First-principles data

At the DFT (PBEsol) level, Cd₃S₃SnTe [Amm2] (cell parameters taken from Pb₃SnS₃Te) shows a density of states within about 0.2 eV of the Fermi level of 0.092 states/eV per atom.
According to HSE06 hybrid DFT, Cu2HfTe3 [C2/m] has a shortest distance from Te to its first shell of neighbours of 2.590 Å and a longest distance from Te to its first shell of neighbours of 3.097 Å.
According to vdW-DF2, MoS₂Se₄Ti₂ [P3m1] has a volume of 23.7 Å³/atom.
According to HSE06 hybrid DFT, Pb₈S₅SeTe₂ [P2/m] (under uniaxial strain of +3% in the [001] direction) has a computed band gap of 0.46 eV.
According to r2SCAN-L, magnesium mercury zinc sulfide (Mg₂HgZn₂S₅) [I4̄m2] has a mean electron mass of 0.24 m_e.
At the DFT (PBEsol) level, yttrium iridium silicide (YIr₃Si₂) [P6/mmm] shows a density of states within about 0.2 eV of the Fermi level of 0.314 states/eV per atom.
At the PET-MAD-S 1.6 (machine-learned potential) level, CaAlCl6 [Fm-3m] (remark: without LO-TO splitting) shows a top optical phonon of 333 cm-1.
According to r2SCAN meta-GGA, V2Ti3Si4 [P21/c] (-0.75% biaxial strain in the (001) plane) has a lattice constant a of 6.520 Å, a lattice constant b of 6.545 Å, a lattice constant c of 6.339 Å, a density of 4.649 g/cm³, a mean distance to the nearest neighbour of 2.443 Å and a shortest distance from V to its first shell of neighbours of 2.542 Å.